monoclinic strontium nickel indium oxide (Sr₃NiInO₆) (C2/c, monoclinic) was studied in r2SCAN+U, where its elastic stiffness constant C11 equals 221 GPa, its elastic stiffness constant C12 equals 74.3 GPa, its elastic stiffness constant C13 equals 88.3 GPa, its elastic stiffness constant C22 equals 199 GPa, its elastic stiffness constant C23 equals 61.6 GPa and its elastic stiffness constant C33 equals 209 GPa.
monoclinic C₁₀H₁₆CdN₆NiO₂ (C2/c, monoclinic) was studied in r2SCAN+rVV10, where its elastic stiffness constant C11 equals 27.8 GPa, its elastic stiffness constant C12 equals 17.6 GPa, its elastic stiffness constant C13 equals 20.3 GPa, its elastic stiffness constant C22 equals 20.2 GPa, its elastic stiffness constant C23 equals 14.1 GPa and its elastic stiffness constant C33 equals 27.4 GPa.
CaMg2Ga (Cmcm) was studied in r2SCAN, where its elastic stiffness constant C11 equals 73.8 GPa, its elastic stiffness constant C12 equals 24.9 GPa, its elastic stiffness constant C13 equals 34.3 GPa, its elastic stiffness constant C22 equals 78.8 GPa, its elastic stiffness constant C23 equals 15.9 GPa and its elastic stiffness constant C33 equals 61.4 GPa.
tetragonal Rh-Zn compound Rh₄Zn (I4/m, tetragonal) was studied in r2SCAN, where its elastic stiffness constant C16 equals -31.3 GPa.